Simulation summary

formula & symmetry & case & experiment & theory & remark & result \\
\hline
BAs:Ge (N_Ge = 10^18 cm⁻³, T_growth = 900 °C, anion share = 0.7) & - & - & - & our DFT code (r2SCAN) & - & log₁₀ of the hole density in cm⁻³ 17.83; acceptor level EA 0.0503 eV; dopant chemical potential relative to saturation -0.215 eV \\
GaSe, doped with 10^17.45 cm⁻³ Be, grown at 750 °C with anion share 1 & - & - & - & our DFT code (r2SCAN) & in holes, at the solubility limit & log10 of the doping limit in cm⁻³ 16.92 \\
900 °C-grown Ge with 10^20.15/cm³ Ga doping & - & - & - & our DFT code (r2SCAN) & - & log₁₀ of the hole density in cm⁻³ 20.15; log₁₀ solid solubility (cm⁻³) 20.94 \\
Ba center in 30-nm-thick Ga24In12N36 & - & - & - & VASP (HSE06 on PBE+U geometries) & - & defect level above the VBM 1.067 eV; energy barrier for electron capture 0.125 eV; log₁₀ of the SRH-limited carrier lifetime -8.42 s \\
Be3K2Te4 & #21 & - & - & HSE & - & computed band gap Eg 2.76 eV \\
GdCs7O5 & #1 & - & - & r²SCAN & - & atomic volume 28.8 A^3/atom \\
In2Ge3Te3O18 & R32 & - & - & r²SCAN & - & magnetization M 0.00 μB per atom \\
CuCaAs & #194 & (11-23) slab & - & r2SCAN+rVV10 & - & γ_surf 1.25 J/m² \\
Rh/Ir/Ru(0001) at +2% strain & - & - & - & our DFT code (PBE) & - & d-band center -1.88 eV; lowest energy of exchange with the subsurface layer 0.13 eV; oxygen reduction reaction (ORR) overpotential 1.50 V; hydrogen overvoltage 0.44 V; U_diss 0.72 V \\
MgCa2TeO6 & #14 & - & - & r²SCAN & - & heat of formation -2.55 eV/atom \\
SnLaTe3 & #14 & - & - & GGA-PBEsol & - & atomic volume 30.6 A^3/atom \\
boron oxyfluoride (BOF) & #31 & (120) slab & - & r2SCAN+D4 & - & γ_surf 0.21 J/m² \\
Pd6B & #13 & - & - & r²SCAN & - & ρ 11.00 g/cm^3; ΔE vs. competing phases 35 meV per atom; cohesive energy of the solid 4.56 eV/atom; total density of states (TDOS) at EF 0.63 per eV per atom \\
Fe3Pd2CuSb3 & Cm & - & - & r²SCAN & - & heat of formation 0.03 eV/atom \\
InLaGe & #74 & - & - & a learned potential, on a structure that the potential relaxed and DFT didn't & - & V_MLIP (MLIP-relaxed geometry, not DFT-relaxed) 25.80 A^3/atom; MLIP formation energy (MLIP-relaxed structure, no DFT relaxation) -0.654 eV/atom; MLP-predicted formation energy with respect to competing phases for a structure relaxed by the MLP only, without DFT 82 meV per atom \\
Ni4SrCsAs4 & #123 & (001) slab, spin-unpolarized & - & GGA-PBE & - & WF 1.07 eV \\
Ni2CoMg2Si & #12 & (110) slab & - & r²SCAN & - & γ_surf 1.91 J/m² \\
PbBa3N & #221 & - & - & r2SCAN+rVV10 & - & heat of formation -0.71 eV/atom \\
Y3PbC & Pm-3m & (310) surface & - & r2SCAN+rVV10 & - & γ_surf 1.42 J/m² \\
Mn2BiO6 & #162 & - & - & r²SCAN & - & ρ 6.88 g/cm^3; ΔE vs. competing phases -8 meV per atom; cohesive energy of the solid 4.60 eV/atom; total density of states (TDOS) at EF 0.10 per eV per atom \\
Re3W3Zr2Y & #164 & (0001) slab & - & r²SCAN & - & γ_surf 2.34 J/m² \\
20 um 3C-C with 2E15/cm3 doping & - & - & - & PBE bands corrected to HSE06 with PBE electron-phonon scattering, in an energy-diffusion equation & - & electric field for an electron ionisation coefficient of 10⁴ cm⁻¹ 5.22 MV/cm \\
CaMg2F6 & P-31m & - & - & HSE & - & atomic volume 12.6 A^3/atom \\
ZnTe doped to 10^16 cm⁻³ with copper, grown at 850 °C in 10^−1 bar of hydrogen with the anion chemical potential a fraction 1 of the way from the anion-poor to the anion-rich limit, and subsequently annealed at 500 °C & - & - & - & VASP (PBEsol) & - & log₁₀ of the hole density in cm⁻³ 19.19; acceptor level EA 0.0622 eV; log10 of the number of compensating elementary charges per cm³ 13.92; dopant chemical potential relative to saturation -1.32 eV \\
Pb2Li4CsCl13 & #2 & - & - & HSE & - & computed band gap Eg 2.40 eV \\
CaScPt & I4/mmm & interstitial H & - & r²SCAN & - & H binding energy (one added atom) 0.75 eV; V(host + one H atom) − V(host) -1.3 Å^3; M_tot(host cell + one H atom) − M_tot(host cell) 0.00 μ_B \\
Ta2Sn2Pb4O13 & #44 & - & - & r2SCAN+rVV10 & - & heat of formation -2.17 eV/atom \\
Sr3SnS & Pnma & - & - & r²SCAN & - & magnetization M 0.00 μB per atom \\
Hf2CsP3 & #164 & - & - & r2SCAN+rVV10 & - & heat of formation -1.11 eV/atom \\
InLiCO4 & #62 & - & - & GGA-PBEsol & - & atomic volume 9.7 A^3/atom \\
zinc orthotitanate (Zn2TiO4) & #74 & - & Zn2TiO4 (cubic inverse spinel, Fd-3m): optical gap 3.44 eV (direct Tauc plot, phase assigned within multiphase powder, diffuse reflectance Tauc plot) & HSE & - & computed smallest valence-to-conduction band separation at the same k-point 3.40 eV \\
BeCaGe & #129 & - & - & r²SCAN & - & heat of formation -0.45 eV/atom \\